We ran r2SCAN+U on FeHLi3O8P2 (P-1) and found that its average Bader volume of Li is 3.2 Å³, its average Bader volume of Fe is 9.7 Å³, its average Bader volume of H is 1.0 Å³, its average Bader volume of P is 2.8 Å³ and its average Bader volume of O is 14.5 Å³.
When HfZrTiPd4As4 (Pm) is calculated with DFT-r2SCAN, the average Bader volume of Hf is 13.8 Å³, the average Bader volume of Zr is 13.7 Å³, the average Bader volume of Ti is 11.0 Å³, the average Bader volume of Pd is 18.1 Å³ and the average Bader volume of As is 20.9 Å³.
We ran r2SCAN+rVV10 on schmitterite (UTeO5) (Pbcm) and found that its average Bader volume of U is 14.4 Å³, its average Bader volume of Te is 17.6 Å³ and its average Bader volume of O is 14.4 Å³.
When K3N3Os (Cmcm) is calculated with DFT-r2SCAN, the average Bader volume of K is 21.3 Å³, the average Bader volume of Os is 23.9 Å³ and the average Bader volume of N is 21.3 Å³.